Calculated properties

* Ti2TaGe2C2 in P-3m1: r2SCAN shear modulus 117 GPa, Young's modulus 290 GPa
* Ti2Si3Se in Cmcm: r2SCAN shear modulus 87 GPa, Young's modulus 207 GPa
* Al2BeGeAs4 in #82: r²SCAN+rVV10 shear modulus 50 GPa, Young's modulus 124 GPa
* polydymite (Ni3S4): r2SCAN shear modulus 51 GPa, Young's modulus 132 GPa
* GaCd2Cu3 in #194: r2SCAN shear modulus 54 GPa, Young's modulus 140 GPa
* BSe in #160: r²SCAN+D4 shear modulus 38 GPa, Young's modulus 92 GPa
* Al12Ba7NaKO24Te in #160: r2SCAN shear modulus 39 GPa, Young's modulus 99 GPa
* Li2Y2Ge3 in Cmcm: r2SCAN shear modulus 53 GPa, Young's modulus 128 GPa
* AlSi4C4N in #31: r2SCAN shear modulus 184 GPa, Young's modulus 433 GPa
* Zr3LuN4 in #221: r2SCAN shear modulus 169 GPa, Young's modulus 412 GPa
* Zr3Hf4BiO16 in #1: r2SCAN shear modulus 101 GPa, Young's modulus 258 GPa
* Zr2YNaN4 in #166: PBEsol shear modulus 87 GPa, Young's modulus 216 GPa
* GaInO3 in #62: r2SCAN shear modulus 88 GPa, Young's modulus 231 GPa
* TiZr3C4 in #166: r2SCAN shear modulus 170 GPa, Young's modulus 411 GPa
* In2Pt2YLi3 in #160: r2SCAN shear modulus 25 GPa, Young's modulus 68 GPa
* ThSc8Ge2S8 in #5: r2SCAN shear modulus 55 GPa, Young's modulus 136 GPa